{"compound": "non-crystalline AlN", "system": "one H2 molecule", "method": "transition-state theory on r2SCAN+rVV10", "remark": "not checked against measurements; a learned potential made the glass; for the intact gas, which may also react with the glass; may be too low, as a cell with no path isn't counted; uncertain by an order of magnitude or more; a real film may be far more permeable", "log10 of the permeability coefficient in mol/(m·s·Pa) at infinite dilution and 25 °C, median over 4 simulation cells": -87.2, "log10 of the permeability coefficient in mol/(m·s·Pa) at infinite dilution and 200 °C, median over 4 simulation cells": -60.0, "log10 of the permeability coefficient in mol/(m·s·Pa) at infinite dilution and 400 °C, median over 4 simulation cells": -46.3}
{"compound": "monoclinic Ga2O3 (β phase, C2/m) with a substitutional Ti density of 9.5×10²⁰/cm³ (2.5% of the Ga lattice sites)", "system": "periodic array of neutral dopants, site beside 6 O, at the undoped r2SCAN lattice", "method": "r2SCAN meta-GGA", "remark": "not checked against measurements", "mean lattice strain Δa/a on cell relaxation [%]": 0.124, "lattice strain along a if the cell were freed [%]": 0.066, "lattice strain along b if the cell were freed [%]": 0.204, "lattice strain normal to a and b if the cell were freed [%]": 0.102, "(Δa/a)/N_dopant [Å^3]": 1.30, "calculated band gap change due to dopant-induced lattice strain alone [eV]": -0.029}
{"compound": "the reaction NH2* → NH* + H* on Mo(110) precovered with 7.1 NH per nm²", "system": "1.12 nm² cell", "method": "harmonic transition-state theory on RPBE//rev-vdW-DF2", "remark": "the layer has a lower arrangement that the search missed; the barrier may be too high, as the path starts above the reactants' lowest state; the layer rearranges into a lower form than its reference; the search may have missed a lower arrangement of the layer", "log10 of the forward rate constant in s⁻¹ at 200 °C": 8.2, "log10 of the forward rate constant in s⁻¹ at 300 °C": 9.0, "log10 of the forward rate constant in s⁻¹ at 400 °C": 9.6}
{"compound": "beta-Si3N4", "system": "carbon-on-nitrogen substitution next to an oxygen-on-nitrogen substitution, in its lowest form at each charge", "method": "r2SCAN meta-GGA", "remark": "the pair may not be bound; its two charges lie on unlike sites or axes; one charge would lose its carrier to a band; not checked against measurements", "(+2/+1) thermodynamic transition level above the valence band edge [eV]": -0.20, "d(E_T − E_V)/dp, +2/+1 level [meV/GPa]": 11, "d(E_C − E_T)/dp, +2/+1 level [meV/GPa]": 3}
{"compound": "amorphous InGaZnO4 (a-InGaZnO4)", "system": "In atom (bonded to 5 O; 3.55 Å from the defect) at interstitial H (charge -1; as a hydroxyl; nearest metals Zn at 2.3 Å, Ga at 2.3 Å, In at 2.6 Å, Ga at 2.7 Å and Ga at 3.2 Å)", "method": "HSE06 on r2SCAN geometries", "remark": "such values missed their lab check, which had only other elements; a learned potential made the glass; it may ionize in a larger cell; metals trap two of the electrons, and in HSE06 such forms are almost never as stable as charge +1; includes a lasting rearrangement of the glass", "¹¹⁵In quadrupolar coupling constant C_Q [MHz]": 267}
{"compound": "Si(OSiH3)3-SiH3 + OH⁻ reaction in water (Si-Si cleavage, cluster model of Si under native SiO_x)", "system": "3 further explicit waters, etchant at 1 mol/L, associative path", "method": "ωB97M-V/SMD//B3LYP-D4", "remark": "this method missed its lab check", "E_elec(PC) rel. to isolated reactants [kJ mol⁻¹]": -195.8}
{"compound": "elementary step c-(CH2CHCHCHCHCH)* → C6H6* + H* over W(110)", "method": "r2SCAN+rVV10//rev-vdW-DF2", "remark": "the same calculation in rev-vdW-DF2 missed its lab check", "reaction barrier measured from the adsorbed reactant [eV]": 0.09}
{"compound": "Al(NMe2)3 adsorbed on hydroxylated monoclinic ZrO2(-111), with 4.5 bridging OH per nm²", "system": "coverage 0.75 per nm², intact", "method": "r2SCAN+rVV10", "remark": "a bond of the surface opens", "shortest bond from adsorbate N to surface Zr [Å]": 2.38, "shortest bond from adsorbate Al to surface O [Å]": 1.84, "maximum change in Al–N bond length upon adsorption [Å]": 0.200, "maximum change in C–N bond length upon adsorption [Å]": 0.036}
{"compound": "single Au atom on unsupported graphene with one V_C point defect", "system": "at the transition state for passing through", "method": "r2SCAN+rVV10", "atom–sheet distance, measured from the sheet's mid-plane [Å]": 0.00, "net Bader charge of Au [e]": 0.47, "m_Hirshfeld(Au) [Bohr magnetons]": 0.10, "total magnetisation [Bohr magnetons]": 1, "closest Au–C distance [Å]": 1.86, "sheet distortion energy (E_dist) [eV]": 3.21}
{"compound": "In2Hg2Sr", "space_group": "I4/mmm, tetragonal", "system": "r2SCAN structure", "method": "HSE06 hybrid DFT", "specific Sharvin conductance, (001) plane [×10¹⁵ S/m²]": 0.417, "specific Sharvin conductance, (100) plane [×10¹⁵ S/m²]": 0.544, "specific Sharvin conductance, (110) plane [×10¹⁵ S/m²]": 0.532, "specific Sharvin conductance, (101) plane [×10¹⁵ S/m²]": 0.549, "specific Sharvin conductance, (111) plane [×10¹⁵ S/m²]": 0.533}
{"compound": "FSG (SiOF) with 7 at.% F (modeled as Si36F8O68)", "system": "one Cl2 molecule, at one cell's bottleneck, in a ring of 12 Si and 12 O atoms, centred 2.47 Å from the nearest atom of the undisturbed glass, closest contact Cl to F 2.77 Å", "method": "r2SCAN+rVV10", "remark": "the glass is a bond-switching model", "hop distance over the barrier [Å]": 5.1, "largest net atomic displacement in the glass network on barrier crossing [Å]": 0.8, "barrier height of that single hop above the higher of its two minima, at coarser numerical settings [eV]": 0.38, "E_m of that single hop from its lower-energy site (coarser settings) [eV]": 0.84}
{"compound": "amorphous HfO2 surface with an OH density of 6.7 nm⁻²", "system": "reaction Hf(MeCp)2Me(OMe) → Hf(MeCp)2(OMe)* + Me* (Hf(MeCp)2Me(OMe) = methoxo(methyl)bis(methylcyclopentadienyl)hafnium), 1.19 nm² cell, gas at 10 Pa", "method": "transition-state theory on optB88-vdW//r2SCAN+rVV10", "remark": "r2SCAN+rVV10 missed its lab check on sticking probabilities; a lower path may exist; one patch of a glass that a learned potential made; other bonds change too; the product can fall back, so it assumes a further step that takes 1 s; with estimated vibrations", "common logarithm of the net per-site reaction rate in s⁻¹ at 150 °C, competition from other reactions ignored": -10.2, "common logarithm of the net per-site reaction rate in s⁻¹ at 250 °C, competition from other reactions ignored": -8.3, "common logarithm of the net per-site reaction rate in s⁻¹ at 350 °C, competition from other reactions ignored": -9.4, "common logarithm of the net per-site reaction rate in s⁻¹ at 450 °C, competition from other reactions ignored": -10.5}
{"compound": "non-crystalline MgSiO3", "system": "reaction Si-O + HF → Si-F + H-O of one molecule with one Si-O bond, at one 1.62 Å bond picked as typical, with the attacked Si bonded to 4 O, and the leaving O to 1 Si and 2 Mg at angles of 98° and 130° to the bond", "method": "transition-state theory on r2SCAN+rVV10", "remark": "not checked against measurements; a learned potential made the glass; other bonds change too; the highest of 2 saddles; includes the molecule's move from another atom, where it may react more easily; rough, as the saddle's unstable mode wasn't resolved; no tunnelling or back reaction", "log10 of the attempt frequency in s⁻¹ at 25 °C, including the zero-point energy factor": 11.2, "log10 of the attempt frequency in s⁻¹ at 400 °C, including the zero-point energy factor": 12.1, "log10 of the attempt frequency in s⁻¹ at 900 °C, including the zero-point energy factor": 12.4}
{"compound": "amorphous phase of In-Ga-Zn-O with 1:3:2 cation stoichiometry", "system": "O atom (bonded to 1 In, 1 Ga and 2 Zn; 3.37 Å from the defect) at an O vacancy holding one H (charge +1; as H on metal; the missing O was bonded to 1 In and 2 Ga; nearest metals Ga at 1.8 Å, In at 2.1 Å, Ga at 2.8 Å, Ga at 3.2 Å and Ga at 3.2 Å)", "method": "LAK on r2SCAN geometries", "remark": "such values missed their lab check; a learned potential made the glass", "C_Q (e²qQ/h) of ¹⁷O [MHz]": -2.78}
{"compound": "reaction SiH2N(C(CH3)(NCH3))(CH3)* → SiHN(C(CH3)(NCH3))(CH3)* + H* on Sc/Si-terminated ScSi(010) (axes c < a < b)", "method": "RPBE//rev-vdW-DF2", "remark": "not checked against measurements; the program warned about an electronic state", "energy of reaction with all species adsorbed separately [eV]": -0.22}
{"compound": "zinc-blende AlAs", "space_group": "F-43m", "system": "Si on Al's site, charge +1", "method": "r2SCAN meta-GGA", "remark": "such values missed their lab check", "initial-state As 3d core-level binding-energy shift relative to the perfect crystal, averaged over 4 atoms 2.4 Å from the defect center [eV]": 0.83}
{"compound": "zinc blende Al0.75Sc0.25N with O on 12.5% of the anion sites and compensating vacancies on 4.17% of the cation sites", "system": "stress-free, one quasi-random Al34Sc12N42O6 cell", "method": "DFT (PBEsol)", "remark": "not checked against measurements", "cell length a [Å]": 4.492}
{"compound": "CH2CNHCH* on Rh(111)", "method": "rev-vdW-DF2", "remark": "this method missed its lab check", "formation energy (gas-phase references: CH4, NH3, H2) [eV]": 3.08}
{"compound": "silicon oxycarbide (amorphous, 9 at% C, 0 at% H, model formula Si42C10O64)", "system": "one Ar atom", "method": "PBE0-D3(BJ) on r2SCAN+rVV10 geometries", "remark": "not checked against measurements; the glass is a bond-switching model", "E_sol (most stable site, vs. free gas, < 0 if bound, median of 5 cells) [eV]": -0.26}
{"compound": "gas-phase reaction SiH4 + H2S → SiH3(SH) + H2", "method": "transition-state theory on ωB97M-V//PBE0-D3(BJ)", "remark": "not checked against measurements; the barrier from the reactants' complex may be much higher", "log10 k_eff (s⁻¹) per molecule at 100 Pa co-reactant pressure and 200 °C": -18.9, "log10 k_eff (s⁻¹) per molecule at 100 Pa co-reactant pressure and 300 °C": -14.9, "log10 k_eff (s⁻¹) per molecule at 100 Pa co-reactant pressure and 400 °C": -12.0}
{"compound": "isolated neutral Ne–Zn atom pair", "system": "lowest electronic state found, classical scattering by the repulsive part of the potential, by centre-of-mass energy", "method": "scalar-relativistic ωB97M-V", "remark": "not checked against measurements", "MTCS at 100 eV [Å²]": 2.67, "MTCS at 300 eV [Å²]": 1.54, "MTCS at 1000 eV [Å²]": 0.722, "MTCS at 3000 eV [Å²]": 0.331}
{"compound": "anatase (TiO2)", "system": "ruthenium interstitial", "method": "DD-RSH-CAM", "closest ruthenium–oxygen distance, charge state +6 [Å]": 1.81, "closest ruthenium–oxygen distance, charge state +3 [Å]": 1.94, "closest ruthenium–oxygen distance, charge state +2 [Å]": 2.00, "closest ruthenium–oxygen distance, charge state 0 [Å]": 2.07}
{"compound": "gas-phase reaction TaF5(AsH3) → TaF5 + AsH3", "method": "PBE0-D3(BJ)", "remark": "not checked against measurements", "enthalpy of bond dissociation at 298 K [kJ mol⁻¹]": 41.3, "ΔS(298 K, 1 bar) for the reaction [J/(mol K)]": 146}
{"compound": "Cu", "space_group": "Fm-3m, cubic", "system": "cleavage through a sheet of Pd on Cu sites in the (111) plane, 4.52 Pd per nm² or 1 per 4 primitive cells of the plane, neutral cell, cut between atomic planes 2.06 Å apart", "method": "r2SCAN meta-GGA", "ideal work of separation (rigid, fully separated) [J/m^2]": 3.056}
{"compound": "aqueous cleavage of the Si-Cl bond of Si(OSiH3)2(OH)-Cl (a cluster model of SiO2 with leftover Cl) by water (helped by HF)", "system": "3 further explicit waters, etchant at 1 mol/L, associative path", "method": "r2SCAN-D4/SMD//B3LYP-D4", "remark": "this method missed its lab check", "Gibbs free energy barrier at 25 °C (largest rise from the reactants or any preceding minimum) [kJ mol⁻¹]": 43.4, "log10 of the per-bond transition state theory rate in s⁻¹ at 25 °C in 1 M etchant": 5.2}
{"compound": "Si", "system": "substitutional ruthenium dopant", "method": "DD-RSH-CAM", "closest ruthenium–silicon distance, charge state 0 [Å]": 2.30, "magnitude of the Ru displacement from its lattice site for defect charge 0 [Å]": 0.06}
{"compound": "2V_S (adjacent, same sublayer) in free-standing monolayer 1T-ZrS2", "method": "r2SCAN+rVV10", "remark": "a further charge may be stable", "stable defect charge q (E_F = midgap) [e]": 2}
{"compound": "polar orthorhombic (Pca21) HfO2 with Sr on 3.12% of the cation sites and compensating vacancies on 1.56% of the O sites", "system": "(111) film at 0% biaxial strain, one quasi-random Hf31SrO63 cell, lowest unconstrained path found for polarization reversal in 32 formula units", "method": "HSE06 on r2SCAN+rVV10 geometries", "calculated electronic band gap (at the transition state) [eV]": 5.4}
{"compound": "short-circuited W(110)/Hf0.5Zr0.5O2(001)/W(110) capacitor with a polar Pca2_1 film", "system": "8 cation planes thick, ordered alloy, bcc W strained to fit the film, abrupt single-domain model, polarization counted from cubic fluorite, with 1/6 O removed for each outermost cation at its top interface, polarized toward the top interface", "method": "PBEsol on r2SCAN+rVV10 geometries", "remark": "not checked against measurements", "ΔΦ_Bn (top interface, vs. stoichiometric interface) [eV]": -0.14}
{"compound": "2H-WS2", "space_group": "P63/mmc, hexagonal", "system": "lanthanum-on-tungsten substitution", "method": "r2SCAN+rVV10 with HSE06 band edges", "remark": "the carriers may be the host's own; not converged with the cell's size; this method missed its lab check on levels", "zero-phonon line for electron capture in charge state 0 [eV]": 1.17, "lattice relaxation energy for electron capture by the 0 charge state [eV]": 0.03, "PL FWHM (300 K, electron capture, initial charge 0) [eV]": 0.10}
{"compound": "Pca2₁ ZrO2 with Ce on 6.25% of cation sites, the dopants filling neighbouring cation planes one after another along b", "system": "stress-free, Zr30Ce2O64 cell", "method": "DFT-LDA", "remark": "not checked against measurements", "average high-frequency dielectric constant ε_∞": 5.66}
{"compound": "2H-MoS2 (P63/mmc) with Nb on 2% of the Mo sites (3.7×10²⁰ cm⁻³)", "system": "bulk layered crystal, periodic array of neutral dopants, at the undoped r2SCAN+rVV10 lattice, no spin-orbit coupling", "method": "r2SCAN on r2SCAN+rVV10 geometries", "remark": "the same calculation in HSE06 missed its lab check", "optical m* (undoped host, RBA, same hole density p) [m₀]": 0.785, "unscreened intraband plasma energy ħω_p of the dopant-free host with the Fermi level rigidly shifted to the same hole density [eV]": 0.805}